First-principles data

antiperovskite Rb3AuO [Pm-3m] was studied in r²SCAN, where its computed V(dE_g/dV) equals 1.46 eV, its band gap pressure coefficient equals -79.2 meV per GPa and its computed derivative of the smallest direct bandgap with respect to ln V equals 1.29 eV.

Within r2SCAN+U, NiV$_{2}$Te$_{2}$O$_{10}$ [P$\bar{1}$] is found to have a computed V(dE_g/dV) of 1.80 eV, a band gap pressure coefficient of -27.6 meV per GPa, a computed derivative of the smallest direct bandgap with respect to ln V of 1.67 eV and a magnetic moment enhancement for a volume increase of 1% of 0.01 %.

In$_{5}$As$_{3}$S$_{3}$ [Cm] was studied in r2SCAN+rVV10, where its computed V(dE_g/dV) equals -2.53 eV, its band gap pressure coefficient equals 64.6 meV per GPa and its computed derivative of the smallest direct bandgap with respect to ln V equals -2.53 eV.